Calculated properties

O dangling bond on a single Si near the SiO2/Si(001) interface (model 2), 3.4 Å into the amorphous SiO2 from interface 2, total charge 0, reaction: O-H + H′2 → O-H′ + HH′; RPBE + transition-state theory with a kT/h prefactor (remark: one path at one site in one model; the same calculation in HSE06 missed its lab check); log10 kf (kf in s⁻¹, ZPE-corrected) at 125 °C -16.9; log10 kf (kf in s⁻¹, ZPE-corrected) at 400 °C -4.5; common logarithm of the zero-point-corrected back-reaction rate in s⁻¹ at 125 °C -17.4; common logarithm of the zero-point-corrected back-reaction rate in s⁻¹ at 400 °C -4.8
lone copper adatom at a close-packed step on Cu(100) whose edge has manganese in every second site; RPBE (remark: the added element's arrangement is assumed); energy change for attachment to the step from the lower terrace, relative to the terrace site -0.369 eV
gaseous pentaethoxoniobium (Nb(OEt)5), C atom (bonded to 2 H, O and C; one of 5 alike), single molecule in vacuum; HSE06 ΔSCF on r2SCAN+rVV10 geometries (remark: its lab check passed, but lacked some of these elements); C 1s XPS binding energy on the vacuum scale with single-line experimental calibration 291.69 eV; C 1s core-level shift with respect to C bound to 4 H atoms in gaseous CH4 0.85 eV
clean (110) facet of Mo, reaction Mo(CO)6 → Mo(CO)5* + CO* at a full inhibitor layer of trimethoxy(propyl)silane (bound by Si(nPr)(OMe)3 → SiC5H13O2* + CH2O* + ½ H2; 2.0 per nm²), less one molecule per cell,, 1.54 nm² surface unit cell; optB88-vdW//r2SCAN+rVV10 (remark: not checked against measurements; the inhibitors move aside, over an unknown barrier); reaction energy from the separated reactants to the adsorbed products -5.14 eV
beta-Si3N4, Cr at the Si position, overall spin moment 3 μB when the defect charge is -1, 4 μB when it is -2; DD-r2SCAN; transition level ε(-/2-) measured from the VBM 4.65 eV; transition level ε(-/2-) measured down from the CBM 2.30 eV
V_Si near the 4H-SiC/SiO2 interface, SiO2 on both polar faces, 3.2 Å from the SiO2/4H-SiC(0001) Si-face interface (interface 1), on the 4H-SiC side; TASK (remark: one site in one model; the defect moves or rebonds away from this site; the same calculation in HSE06 missed its lab check); +2/+1 trap level above the valence band edge of 4H-SiC 0.89 eV; +1/-1 trap level above the valence band edge of 4H-SiC 1.16 eV
bare a-HfO2 slab, top Hf atom (originally bonded to 5 O) carrying 4 acac (the surface has 4 H on its O atoms), surface unit cell of 1.19 nm²; r2SCAN+rVV10 (remark: a state may be metastable; crowded by its periodic images; one patch of a glass that a learned potential made); Hf Bader charge 2.80 e; combined Bader charge of the ligands -2.87 e; outward displacement of the Hf atom 3.87 Å; shortest Hf–surface bond length 2.04 Å; number of bonds still linking the Hf atom to the surface 1
an isolated pair of neutral F and Lu atoms, lowest electronic state found, head-on collision, by centre-of-mass energy; scalar-relativistic ωB97M-V (remark: not checked against measurements); r_min(E = 1000 eV) 0.4883 Å; r_min(E = 3000 eV) 0.3341 Å